Computed values

Crystal  Symmetry  Theory  Electron mass parallel to the c-axis [mₑ]
Ca3Co2Si4O14  C2/c  r2SCAN+U  1.6